Calculated properties

Q: What does B2GP-PLYP-D3(BJ)//ωB97X-D3(BJ) give for the dissociative attachment of a free electron to MoCl5(AsH3) (gas phase, products MoCl4(AsH3)⁻ and Cl) (remark: not checked against measurements)?
A: The thermodynamic threshold energy at 0 K is -0.68 eV.